Relaxed structures from a DFT study of Fe at the coincidence interface of Mo(110) with bcc Ta(110)

They can include metastable forms and reference structures, such as a clean host or a free molecule. Learned potentials proposed many of the starting structures, and made any amorphous part.

A periodic cell (FeMo54Ta32, net moment 1.4 μB), relaxed in r2SCAN with the first 17 atoms held:
87
Lattice="8.1857 0 0 -2.7286 7.7175 0 -0.6268 1.2572 22.9193" pbc="T T T"
Ta 3.364 1.287 19.558
Ta 6.138 2.074 19.581
Ta 0.764 3.126 19.567
Ta 3.575 4.18 19.581
Ta -1.836 4.964 19.558
Ta 0.819 6.128 19.581
Ta 3.491 6.987 19.611
Ta -2.021 7.843 19.581
Mo 5.173 5.881 21.932
Mo 1.683 8.348 21.932
Mo 3.439 3.192 22.01
Mo 6.141 3.328 22.01
Mo -0.281 5.822 22.01
Mo 2.494 5.797 21.977
Mo -1.053 8.415 22.01
Mo 4.36 8.436 21.977
Mo 0.693 3.268 22.154
Mo 3.208 0.726 1.301
Mo 0.44 0.751 1.317
Mo 5.915 0.754 1.313
Mo 2.259 3.323 1.31
Mo 4.977 3.333 1.32
Mo -0.507 3.356 1.304
Mo -1.384 5.907 1.319
Mo 1.361 5.886 1.315
Mo 4.082 5.897 1.288
Mo 1.371 2.061 3.524
Mo 4.099 2.066 3.525
Mo 6.826 2.062 3.53
Mo 0.462 4.637 3.527
Mo 3.188 4.636 3.534
Mo 5.911 4.64 3.531
Mo -0.451 7.206 3.526
Mo 2.282 7.205 3.528
Mo 5.007 7.208 3.537
Mo 0.478 0.804 5.765
Mo 3.209 0.803 5.769
Mo 5.935 0.803 5.764
Mo -0.431 3.376 5.764
Mo 2.298 3.376 5.765
Mo 5.025 3.375 5.764
Mo 1.39 5.949 5.763
Mo -1.338 5.951 5.766
Mo 4.115 5.95 5.763
Mo 1.405 2.113 7.998
Mo 4.132 2.109 7.987
Mo 6.861 2.109 7.997
Mo 0.502 4.687 7.993
Mo 3.221 4.683 7.999
Mo 5.954 4.689 7.99
Mo -0.409 7.264 7.978
Mo 2.316 7.258 7.998
Mo 5.043 7.265 7.995
Mo 0.525 0.844 10.216
Mo 3.248 0.861 10.216
Mo 5.971 0.87 10.226
Mo -0.374 3.413 10.202
Mo 2.35 3.43 10.225
Mo 5.065 3.427 10.19
Mo -1.3 6.002 10.179
Mo 1.411 6.004 10.217
Mo 4.133 6.013 10.203
Fe 5.995 4.744 12.126
Ta 6.992 2.256 12.519
Ta 0.437 4.697 12.498
Ta 3.314 4.852 12.519
Ta 5.076 7.208 12.491
Ta 1.551 2.136 12.572
Ta 4.276 2.311 12.563
Ta -0.423 7.243 12.579
Ta 2.288 7.402 12.567
Ta 6.168 4.968 14.668
Ta 3.375 1.06 14.968
Ta 0.545 3.116 15.039
Ta 0.808 5.972 14.987
Ta 3.562 6.768 15.026
Ta -2.039 7.956 14.989
Ta 6.056 1.938 15.059
Ta 3.36 3.887 15.064
Ta -0.662 4.06 17.244
Ta 4.886 5.931 17.241
Ta 7.536 1.128 17.291
Ta 2.051 2.126 17.305
Ta 4.82 3.061 17.296
Ta 2.103 5.022 17.296
Ta -0.625 6.951 17.281
Ta 2.09 7.89 17.287

A periodic cell (FeMo54Ta32, net moment 2.5 μB), relaxed in r2SCAN with the first 17 atoms held:
87
Lattice="8.1857 0 0 -2.7286 7.7175 0 -0.6268 1.2572 22.9193" pbc="T T T"
Ta 3.364 1.287 19.558
Ta 6.138 2.074 19.581
Ta 0.764 3.126 19.567
Ta 3.575 4.18 19.581
Ta -1.836 4.964 19.558
Ta 0.819 6.128 19.581
Ta 3.491 6.987 19.611
Ta -2.021 7.843 19.581
Mo 5.173 5.881 21.932
Mo 1.683 8.348 21.932
Mo 3.439 3.192 22.01
Mo 6.141 3.328 22.01
Mo -0.281 5.822 22.01
Mo 2.494 5.797 21.977
Mo -1.053 8.415 22.01
Mo 4.36 8.436 21.977
Mo 0.693 3.268 22.154
Mo 0.417 0.718 1.314
Mo 3.184 0.689 1.301
Mo 5.889 0.715 1.314
Mo -0.533 3.32 1.304
Mo 2.236 3.288 1.312
Mo 4.954 3.297 1.323
Mo -1.411 5.873 1.317
Mo 1.335 5.851 1.315
Mo 4.057 5.863 1.292
Mo 1.329 2.002 3.526
Mo 4.056 2.005 3.528
Mo 6.785 2.001 3.53
Mo 0.42 4.578 3.528
Mo 3.146 4.577 3.535
Mo 5.868 4.578 3.532
Mo -0.494 7.146 3.524
Mo 2.241 7.146 3.531
Mo 4.965 7.148 3.536
Mo 0.416 0.717 5.763
Mo 3.15 0.712 5.775
Mo 5.872 0.715 5.763
Mo -0.497 3.292 5.771
Mo 2.235 3.288 5.764
Mo 4.965 3.287 5.761
Mo -1.4 5.863 5.766
Mo 1.328 5.861 5.763
Mo 4.055 5.861 5.764
Mo 1.326 2.001 7.99
Mo 4.052 1.997 7.986
Mo 6.781 2 7.994
Mo 0.414 4.58 7.991
Mo 3.144 4.573 7.988
Mo 5.858 4.591 8.011
Mo -0.489 7.146 7.98
Mo 2.256 7.131 8.01
Mo 4.967 7.145 7.985
Mo 0.421 0.679 10.188
Mo 3.147 0.712 10.19
Mo 5.882 0.696 10.19
Mo -0.489 3.281 10.187
Mo 2.237 3.306 10.193
Mo 4.963 3.307 10.203
Mo -1.42 5.854 10.186
Mo 1.317 5.867 10.193
Fe 4.04 5.864 10.18
Mo 5.785 4.475 12.414
Ta 6.891 1.935 12.47
Ta 1.413 1.992 12.536
Ta 4.111 2.098 12.466
Ta 0.277 4.553 12.506
Ta 3.033 4.673 12.462
Ta 4.989 7.013 12.472
Ta 2.192 7.234 12.521
Ta -0.507 7.131 12.574
Ta -1.849 5.194 14.92
Ta 3.401 1.091 14.974
Ta 6.068 2.194 15.029
Ta 0.72 3.163 15.031
Ta 3.591 3.98 15.022
Ta 0.915 5.983 14.964
Ta 3.56 6.95 15.001
Ta -2.053 8.051 14.971
Ta 7.55 1.197 17.285
Ta 2.094 2.159 17.291
Ta 4.86 3.119 17.262
Ta -0.578 4.095 17.265
Ta 2.167 5.055 17.289
Ta 4.891 6.024 17.261
Ta -0.594 6.98 17.274
Ta 2.115 7.929 17.275

A periodic cell (FeMo54Ta32, net moment 2.6 μB), relaxed in r2SCAN with the first 17 atoms held:
87
Lattice="8.1857 0 0 -2.7286 7.7175 0 -0.6268 1.2572 22.9193" pbc="T T T"
Ta 3.364 1.287 19.558
Ta 6.138 2.074 19.581
Ta 0.764 3.126 19.567
Ta 3.575 4.18 19.581
Ta -1.836 4.964 19.558
Ta 0.819 6.128 19.581
Ta 3.491 6.987 19.611
Ta -2.021 7.843 19.581
Mo 5.173 5.881 21.932
Mo 1.683 8.348 21.932
Mo 3.439 3.192 22.01
Mo 6.141 3.328 22.01
Mo -0.281 5.822 22.01
Mo 2.494 5.797 21.977
Mo -1.053 8.415 22.01
Mo 4.36 8.436 21.977
Mo 0.693 3.268 22.154
Mo 0.417 0.718 1.314
Mo 3.182 0.69 1.3
Mo 5.888 0.716 1.313
Mo -0.533 3.319 1.306
Mo 2.236 3.289 1.312
Mo 4.953 3.296 1.323
Mo -1.412 5.873 1.317
Mo 1.335 5.851 1.315
Mo 4.057 5.863 1.29
Mo 1.328 2.002 3.527
Mo 4.057 2.006 3.527
Mo 6.785 2.001 3.53
Mo 0.418 4.578 3.529
Mo 3.143 4.577 3.534
Mo 5.867 4.579 3.532
Mo -0.494 7.146 3.523
Mo 2.239 7.146 3.53
Mo 4.963 7.149 3.536
Mo 0.415 0.716 5.764
Mo 3.142 0.717 5.775
Mo 5.872 0.714 5.763
Mo -0.496 3.29 5.764
Mo 2.236 3.289 5.763
Mo 4.962 3.289 5.76
Mo -1.402 5.864 5.765
Mo 1.328 5.863 5.761
Mo 4.057 5.86 5.77
Mo 1.304 2.018 8.01
Mo 4.05 1.998 7.985
Mo 6.781 2.002 7.986
Mo 0.414 4.576 7.984
Mo 3.144 4.57 7.994
Mo 5.892 4.566 8.011
Mo -0.493 7.149 7.979
Mo 2.235 7.146 7.989
Mo 4.97 7.148 7.992
Mo 0.426 0.711 10.19
Mo 3.141 0.717 10.19
Mo 5.891 0.725 10.191
Fe -0.484 3.278 10.18
Mo 2.214 3.288 10.19
Mo 4.981 3.296 10.203
Mo -1.4 5.84 10.185
Mo 1.289 5.85 10.189
Mo 4.044 5.862 10.186
Mo 5.807 4.461 12.414
Ta 6.912 1.929 12.456
Ta 1.422 1.986 12.526
Ta 4.125 2.089 12.465
Ta 0.283 4.547 12.484
Ta 3.046 4.656 12.474
Ta 4.998 7.013 12.492
Ta 2.201 7.229 12.531
Ta -0.497 7.124 12.573
Ta -1.848 5.193 14.92
Ta 3.406 1.088 14.974
Ta 6.073 2.193 15.017
Ta 0.722 3.17 15.017
Ta 3.596 3.977 15.033
Ta 0.911 5.983 14.972
Ta 3.554 6.943 15.014
Ta -2.054 8.056 14.962
Ta 7.551 1.198 17.282
Ta 2.093 2.159 17.289
Ta 4.863 3.117 17.262
Ta -0.576 4.095 17.261
Ta 2.167 5.055 17.291
Ta 4.892 6.022 17.264
Ta -0.596 6.982 17.274
Ta 2.114 7.931 17.277

A periodic cell (FeMo54Ta32, net moment 3.2 μB), relaxed in r2SCAN with the first 17 atoms held:
87
Lattice="8.1857 0 0 -2.7286 7.7175 0 -0.6268 1.2572 22.9193" pbc="T T T"
Ta 3.364 1.287 19.558
Ta 6.138 2.074 19.581
Ta 0.764 3.126 19.567
Ta 3.575 4.18 19.581
Ta -1.836 4.964 19.558
Ta 0.819 6.128 19.581
Ta 3.491 6.987 19.611
Ta -2.021 7.843 19.581
Mo 5.173 5.881 21.932
Mo 1.683 8.348 21.932
Mo 3.439 3.192 22.01
Mo 6.141 3.328 22.01
Mo -0.281 5.822 22.01
Mo 2.494 5.797 21.977
Mo -1.053 8.415 22.01
Mo 4.36 8.436 21.977
Mo 0.693 3.268 22.154
Mo 0.417 0.719 1.313
Mo 3.183 0.69 1.302
Mo 5.889 0.717 1.313
Mo -0.532 3.321 1.305
Mo 2.237 3.289 1.312
Mo 4.955 3.298 1.32
Mo -1.41 5.875 1.317
Mo 1.336 5.852 1.315
Mo 4.058 5.864 1.291
Mo 1.328 2.005 3.524
Mo 4.058 2.008 3.522
Mo 6.788 2 3.535
Mo 0.421 4.579 3.526
Mo 3.143 4.58 3.54
Mo 5.868 4.579 3.527
Mo -0.493 7.147 3.524
Mo 2.242 7.147 3.527
Mo 4.965 7.15 3.533
Mo 0.432 0.707 5.782
Mo 3.148 0.717 5.756
Mo 5.872 0.718 5.758
Mo -0.495 3.294 5.758
Mo 2.238 3.289 5.759
Mo 4.965 3.29 5.758
Mo -1.399 5.864 5.756
Mo 1.315 5.874 5.781
Mo 4.058 5.863 5.757
Mo 1.33 2.002 7.974
Mo 4.041 1.982 7.974
Mo 6.786 2.002 7.984
Mo 0.414 4.579 7.976
Mo 3.143 4.574 7.985
Mo 5.887 4.595 7.98
Mo 4.968 7.146 7.977
Fe -0.488 7.151 7.951
Mo 2.238 7.15 7.975
Mo 0.456 0.687 10.158
Mo 3.144 0.712 10.172
Mo 5.88 0.712 10.186
Mo -0.48 3.285 10.178
Mo 2.23 3.291 10.186
Mo 4.972 3.298 10.205
Mo -1.399 5.862 10.168
Mo 1.286 5.886 10.159
Mo 4.045 5.87 10.178
Mo 5.798 4.469 12.443
Ta 6.903 1.939 12.469
Ta 1.424 1.994 12.524
Ta 4.125 2.1 12.478
Ta 0.286 4.559 12.491
Ta 3.048 4.668 12.472
Ta 5.001 7.02 12.479
Ta 2.199 7.238 12.52
Ta -0.497 7.133 12.561
Ta -1.851 5.191 14.93
Ta 3.402 1.089 14.973
Ta 6.069 2.184 15.032
Ta 0.712 3.162 15.023
Ta 3.583 3.975 15.035
Ta 0.912 5.981 14.96
Ta 3.556 6.938 15.007
Ta -2.055 8.053 14.958
Ta 7.55 1.195 17.283
Ta 2.092 2.158 17.29
Ta 4.859 3.117 17.267
Ta -0.578 4.093 17.265
Ta 2.165 5.055 17.29
Ta 4.889 6.023 17.264
Ta -0.596 6.981 17.271
Ta 2.114 7.928 17.277

A periodic cell (FeMo54Ta32, net moment 3.1 μB), relaxed in r2SCAN with the first 17 atoms held:
87
Lattice="8.1857 0 0 -2.7286 7.7175 0 -0.6268 1.2572 22.9193" pbc="T T T"
Ta 3.364 1.287 19.558
Ta 6.138 2.074 19.581
Ta 0.764 3.126 19.567
Ta 3.575 4.18 19.581
Ta -1.836 4.964 19.558
Ta 0.819 6.128 19.581
Ta 3.491 6.987 19.611
Ta -2.021 7.843 19.581
Mo 5.173 5.881 21.932
Mo 1.683 8.348 21.932
Mo 3.439 3.192 22.01
Mo 6.141 3.328 22.01
Mo -0.281 5.822 22.01
Mo 2.494 5.797 21.977
Mo -1.053 8.415 22.01
Mo 4.36 8.436 21.977
Mo 0.693 3.268 22.154
Mo 0.418 0.72 1.314
Mo 3.184 0.692 1.302
Mo 5.891 0.718 1.313
Mo -0.531 3.322 1.305
Mo 2.237 3.29 1.312
Mo 4.954 3.298 1.322
Mo -1.41 5.874 1.315
Mo 1.336 5.853 1.315
Mo 4.058 5.865 1.291
Mo 1.33 2.007 3.523
Mo 4.06 2.009 3.527
Mo 6.787 2.005 3.528
Mo 0.425 4.58 3.533
Mo 3.148 4.58 3.534
Mo 5.871 4.584 3.526
Mo -0.491 7.149 3.519
Mo 2.243 7.149 3.527
Mo 4.964 7.154 3.54
Mo 0.421 0.722 5.757
Mo 3.151 0.722 5.757
Mo 5.862 0.732 5.782
Mo -0.493 3.296 5.757
Mo 2.254 3.283 5.782
Mo 4.968 3.293 5.757
Mo -1.397 5.868 5.761
Mo 1.332 5.868 5.757
Mo 4.06 5.866 5.757
Mo 1.331 2.007 7.973
Fe 4.055 2.002 7.966
Mo 6.789 2.011 7.979
Mo 0.423 4.583 7.98
Mo 3.152 4.579 7.98
Mo 5.87 4.57 7.981
Mo -0.474 7.173 7.961
Mo 2.238 7.155 7.973
Mo 4.97 7.156 7.981
Mo 0.443 0.702 10.181
Mo 3.153 0.726 10.17
Mo 5.865 0.731 10.162
Mo -0.479 3.285 10.177
Mo 2.251 3.284 10.163
Mo 4.973 3.3 10.19
Mo -1.399 5.864 10.179
Mo 1.304 5.88 10.183
Mo 4.044 5.871 10.176
Mo 5.805 4.48 12.439
Ta 6.899 1.95 12.467
Ta 1.423 1.993 12.526
Ta 4.124 2.1 12.461
Ta 0.296 4.559 12.492
Ta 3.058 4.667 12.47
Ta 4.997 7.031 12.479
Ta 2.199 7.238 12.522
Ta -0.5 7.13 12.582
Ta -1.85 5.189 14.931
Ta 3.4 1.085 14.971
Ta 6.064 2.177 15.029
Ta 0.706 3.16 15.022
Ta 3.583 3.966 15.033
Ta 0.913 5.979 14.966
Ta 3.558 6.929 15.006
Ta -2.057 8.052 14.965
Ta 7.549 1.193 17.284
Ta 2.091 2.156 17.291
Ta 4.859 3.113 17.266
Ta -0.579 4.091 17.265
Ta 2.164 5.053 17.29
Ta 4.889 6.019 17.264
Ta -0.597 6.98 17.274
Ta 2.112 7.926 17.277

A periodic cell (FeMo54Ta32, net moment 2.7 μB), relaxed in r2SCAN with the first 17 atoms held:
87
Lattice="8.1857 0 0 -2.7286 7.7175 0 -0.6268 1.2572 22.9193" pbc="T T T"
Ta 3.364 1.287 19.558
Ta 6.138 2.074 19.581
Ta 0.764 3.126 19.567
Ta 3.575 4.18 19.581
Ta -1.836 4.964 19.558
Ta 0.819 6.128 19.581
Ta 3.491 6.987 19.611
Ta -2.021 7.843 19.581
Mo 5.173 5.881 21.932
Mo 1.683 8.348 21.932
Mo 3.439 3.192 22.01
Mo 6.141 3.328 22.01
Mo -0.281 5.822 22.01
Mo 2.494 5.797 21.977
Mo -1.053 8.415 22.01
Mo 4.36 8.436 21.977
Mo 0.693 3.268 22.154
Mo 0.418 0.719 1.314
Mo 3.184 0.692 1.303
Mo 5.89 0.718 1.312
Mo -0.531 3.322 1.306
Mo 2.236 3.291 1.311
Mo 4.954 3.298 1.322
Mo -1.41 5.875 1.318
Mo 1.336 5.853 1.315
Mo 4.058 5.865 1.292
Mo 1.33 2.006 3.527
Mo 4.057 2.009 3.527
Mo 6.785 2.005 3.53
Mo 0.42 4.581 3.529
Mo 3.148 4.58 3.535
Mo 5.87 4.582 3.532
Mo -0.493 7.149 3.524
Mo 2.241 7.149 3.531
Mo 4.965 7.152 3.537
Mo 0.417 0.722 5.764
Mo 3.151 0.723 5.765
Mo 5.879 0.718 5.772
Mo -0.491 3.294 5.762
Mo 2.234 3.297 5.773
Mo 4.967 3.293 5.762
Mo -1.398 5.868 5.768
Mo 1.331 5.866 5.762
Mo 4.056 5.867 5.761
Mo 1.327 2.006 7.991
Mo 4.054 2.003 7.986
Mo 6.787 2.007 7.994
Mo 0.397 4.596 8.009
Mo 3.146 4.579 7.994
Mo 5.875 4.581 7.984
Mo 4.988 7.138 8.01
Mo -0.489 7.152 7.977
Mo 2.239 7.15 7.99
Mo 0.446 0.691 10.185
Mo 3.143 0.713 10.19
Mo 5.889 0.718 10.195
Mo -0.483 3.297 10.183
Mo 2.23 3.305 10.195
Mo 4.987 3.325 10.208
Fe -1.404 5.859 10.2
Mo 1.291 5.88 10.188
Mo 4.055 5.874 10.182
Mo 5.799 4.472 12.437
Ta 6.904 1.948 12.478
Ta 1.422 2.011 12.532
Ta 4.124 2.103 12.474
Ta 0.283 4.581 12.471
Ta 3.052 4.672 12.481
Ta 5.02 7.027 12.457
Ta 2.214 7.245 12.527
Ta -0.485 7.152 12.564
Ta -1.856 5.184 14.926
Ta 3.405 1.094 14.985
Ta 6.064 2.178 15.034
Ta 0.702 3.169 15.018
Ta 3.579 3.968 15.037
Ta 0.906 5.992 14.954
Ta 3.567 6.93 15.002
Ta -2.043 8.052 14.952
Ta 7.553 1.191 17.282
Ta 2.089 2.161 17.292
Ta 4.858 3.115 17.267
Ta -0.58 4.093 17.262
Ta 2.16 5.056 17.288
Ta 4.891 6.02 17.261
Ta -0.594 6.982 17.27
Ta 2.117 7.926 17.278

A periodic cell (FeMo54Ta32, net moment 3.2 μB), relaxed in r2SCAN with the first 17 atoms held:
87
Lattice="8.1857 0 0 -2.7286 7.7175 0 -0.6268 1.2572 22.9193" pbc="T T T"
Ta 3.364 1.287 19.558
Ta 6.138 2.074 19.581
Ta 0.764 3.126 19.567
Ta 3.575 4.18 19.581
Ta -1.836 4.964 19.558
Ta 0.819 6.128 19.581
Ta 3.491 6.987 19.611
Ta -2.021 7.843 19.581
Mo 5.173 5.881 21.932
Mo 1.683 8.348 21.932
Mo 3.439 3.192 22.01
Mo 6.141 3.328 22.01
Mo -0.281 5.822 22.01
Mo 2.494 5.797 21.977
Mo -1.053 8.415 22.01
Mo 4.36 8.436 21.977
Mo 0.693 3.268 22.154
Mo 0.418 0.719 1.314
Mo 3.184 0.69 1.301
Mo 5.89 0.717 1.312
Mo -0.531 3.321 1.304
Mo 2.237 3.289 1.312
Mo 4.954 3.298 1.321
Mo -1.411 5.875 1.316
Mo 1.336 5.851 1.314
Mo 4.058 5.864 1.29
Mo 1.33 2.004 3.526
Mo 4.059 2.007 3.524
Mo 6.786 2.003 3.526
Mo 0.42 4.58 3.525
Mo 3.148 4.579 3.53
Mo 5.872 4.578 3.535
Mo -0.492 7.148 3.521
Mo 4.966 7.149 3.531
Mo 2.239 7.15 3.535
Mo 0.418 0.72 5.755
Mo 3.135 0.727 5.784
Mo 5.878 0.717 5.756
Mo -0.478 3.283 5.779
Mo 2.238 3.291 5.754
Mo 4.965 3.29 5.755
Mo -1.398 5.867 5.76
Mo 1.331 5.861 5.756
Mo 4.059 5.865 5.758
Fe 1.328 2.005 7.968
Mo 4.056 2.001 7.971
Mo 6.785 2.001 7.975
Mo 0.422 4.578 7.975
Mo 3.139 4.559 7.979
Mo 5.882 4.58 7.984
Mo 2.238 7.149 7.979
Mo -0.489 7.152 7.962
Mo 4.981 7.164 7.975
Mo 0.441 0.702 10.171
Mo 3.131 0.73 10.157
Mo 5.886 0.711 10.184
Mo -0.458 3.267 10.154
Mo 2.232 3.285 10.178
Mo 4.971 3.295 10.195
Mo -1.402 5.86 10.177
Mo 1.306 5.867 10.181
Mo 4.045 5.867 10.183
Mo 5.811 4.464 12.423
Ta 6.905 1.93 12.466
Ta 1.422 1.993 12.525
Ta 4.122 2.095 12.458
Ta 0.294 4.554 12.491
Ta 3.053 4.664 12.493
Ta 4.995 7.013 12.497
Ta 2.196 7.23 12.518
Ta -0.502 7.131 12.563
Ta -1.851 5.193 14.927
Ta 3.403 1.09 14.97
Ta 6.067 2.189 15.025
Ta 0.713 3.165 15.021
Ta 3.591 3.974 15.041
Ta 0.909 5.983 14.962
Ta 3.551 6.943 15.014
Ta -2.056 8.055 14.963
Ta 7.549 1.197 17.283
Ta 2.092 2.158 17.289
Ta 4.861 3.116 17.265
Ta -0.577 4.094 17.264
Ta 2.164 5.056 17.292
Ta 4.89 6.023 17.266
Ta -0.597 6.981 17.271
Ta 2.112 7.929 17.277

A slab (FeMo54Ta32, net moment 1.9 μB), relaxed in r2SCAN with the first 17 atoms held:
87
Lattice="8.1857 0 0 -2.7286 7.7175 0 0 0 35.09" pbc="T T F"
Ta 0.708 0.125 13.314
Ta 3.364 1.287 13.292
Ta 6.138 2.074 13.314
Ta 0.764 3.126 13.301
Ta 3.575 4.18 13.314
Ta 6.35 4.964 13.292
Ta 0.819 6.128 13.314
Ta 3.491 6.987 13.344
Mo 4.412 0.63 15.666
Mo 1.676 0.697 15.743
Mo 7.089 0.718 15.71
Mo 3.439 3.192 15.743
Mo 6.141 3.328 15.743
Mo -0.281 5.822 15.743
Mo 2.494 5.797 15.71
Mo 5.173 5.881 15.666
Mo 0.693 3.268 15.888
Fe 6.228 5.043 4.785
Ta 4.902 3.152 6.44
Ta -0.618 6.929 6.44
Ta 4.871 0.212 6.476
Ta 7.598 1.189 6.486
Ta 2.147 2.14 6.482
Ta -0.525 4.035 6.536
Ta 2.14 5.036 6.488
Ta 4.798 6.054 6.535
Ta 0.768 0.211 8.699
Ta 3.495 1.188 8.681
Ta 6.225 2.143 8.7
Ta 3.508 4.086 8.701
Ta 6.239 5.037 8.745
Ta 0.78 6.014 8.702
Ta 3.473 6.992 8.741
Ta 0.801 3.094 8.754
Ta 4.84 0.241 11.006
Ta 7.582 1.178 11.009
Ta 2.132 2.153 11.025
Ta 4.876 3.127 11.012
Ta -0.579 4.072 11.023
Ta 2.139 5.059 11.017
Ta 4.874 6.005 11.01
Ta -0.601 6.961 11.011
Mo 2.557 1.947 17.95
Mo 3.429 7.119 17.941
Mo -0.21 1.975 17.964
Mo 5.262 1.973 17.96
Mo 1.61 4.547 17.96
Mo -1.162 4.576 17.954
Mo 4.325 4.553 17.968
Mo -2.039 7.132 17.963
Mo 0.708 7.108 17.964
Mo 1.608 0.687 20.173
Mo 4.341 0.686 20.177
Mo 7.066 0.69 20.184
Mo 0.7 3.261 20.172
Mo 3.429 3.263 20.173
Mo 6.156 3.259 20.176
Mo -0.208 5.836 20.174
Mo 2.518 5.834 20.183
Mo 5.241 5.837 20.179
Mo -0.212 1.972 22.412
Mo 2.518 1.973 22.409
Mo 5.244 1.975 22.41
Mo -1.121 4.547 22.409
Mo 1.609 4.549 22.412
Mo 4.338 4.547 22.41
Mo -2.029 7.117 22.41
Mo 0.698 7.121 22.41
Mo 3.427 7.119 22.409
Mo 1.609 0.688 24.651
Mo 4.338 0.687 24.652
Mo 7.066 0.69 24.652
Mo 0.698 3.26 24.653
Mo 3.427 3.26 24.651
Mo 6.156 3.261 24.651
Mo -0.212 5.833 24.651
Mo 2.517 5.831 24.652
Mo 5.245 5.833 24.653
Mo -0.211 1.974 26.769
Mo 2.521 1.971 26.772
Mo 5.246 1.974 26.773
Mo -1.124 4.548 26.772
Mo 1.607 4.546 26.769
Mo 4.337 4.546 26.773
Mo -2.03 7.119 26.773
Mo 0.698 7.118 26.773
Mo 3.427 7.119 26.773

A slab (FeMo54Ta32, net moment 2.5 μB), relaxed in r2SCAN with the first 17 atoms held:
87
Lattice="8.1857 0 0 -2.7286 7.7175 0 0 0 35.09" pbc="T T F"
Ta 0.708 0.125 13.314
Ta 3.364 1.287 13.292
Ta 6.138 2.074 13.314
Ta 0.764 3.126 13.301
Ta 3.575 4.18 13.314
Ta 6.35 4.964 13.292
Ta 0.819 6.128 13.314
Ta 3.491 6.987 13.344
Mo 4.412 0.63 15.666
Mo 1.676 0.697 15.743
Mo 7.089 0.718 15.71
Mo 3.439 3.192 15.743
Mo 6.141 3.328 15.743
Mo -0.281 5.822 15.743
Mo 2.494 5.797 15.71
Mo 5.173 5.881 15.666
Mo 0.693 3.268 15.888
Ta 4.87 0.215 6.508
Ta 7.596 1.196 6.509
Ta 2.14 2.146 6.512
Ta 4.862 3.117 6.508
Ta -0.602 4.088 6.508
Ta 2.13 5.037 6.511
Ta 4.853 6.017 6.506
Ta -0.597 6.977 6.507
Ta 0.762 0.216 8.708
Ta 3.49 1.193 8.712
Ta 6.222 2.143 8.707
Ta 0.769 3.117 8.717
Ta 3.501 4.09 8.711
Ta 6.233 5.042 8.707
Ta 0.776 6.018 8.709
Ta 3.498 6.976 8.706
Ta 4.85 0.234 11.01
Ta 7.581 1.181 11.013
Ta 2.122 2.161 11.03
Ta 4.866 3.119 11.015
Ta -0.585 4.075 11.019
Ta 2.135 5.059 11.021
Ta 4.873 6.005 11.006
Ta -0.598 6.973 11.014
Mo 2.558 1.947 17.948
Mo 3.43 7.119 17.943
Mo -0.209 1.976 17.964
Mo 5.263 1.973 17.96
Mo 1.61 4.547 17.96
Mo -1.162 4.577 17.956
Mo 4.326 4.554 17.97
Mo -2.038 7.132 17.965
Mo 0.708 7.108 17.964
Mo 1.607 0.685 20.172
Mo 4.339 0.688 20.179
Mo 7.066 0.69 20.184
Mo 0.704 3.259 20.174
Mo 3.431 3.266 20.172
Mo 6.157 3.261 20.176
Mo -0.208 5.835 20.174
Mo 2.519 5.836 20.183
Mo 5.242 5.837 20.181
Mo -0.215 1.976 22.409
Mo 2.52 1.974 22.424
Mo 5.25 1.973 22.408
Mo -1.12 4.549 22.411
Mo 4.339 4.547 22.407
Mo 1.606 4.552 22.409
Mo -2.027 7.119 22.407
Mo 0.703 7.12 22.407
Mo 3.428 7.12 22.41
Mo 1.622 0.707 24.619
Mo 3.417 3.242 24.619
Mo 6.152 3.256 24.65
Mo 5.246 5.835 24.647
Mo 4.356 0.676 24.655
Mo 7.072 0.697 24.651
Mo 0.682 3.273 24.656
Mo -0.207 5.841 24.651
Mo 2.513 5.826 24.651
Mo 2.521 1.973 26.731
Mo -0.226 1.986 26.784
Mo 5.263 1.964 26.788
Mo 4.324 4.527 26.784
Mo 1.595 4.559 26.784
Mo -2.015 7.141 26.784
Mo 0.713 7.108 26.788
Mo -1.143 4.565 26.854
Mo 3.449 7.105 26.856
Fe 5.243 5.836 28.625
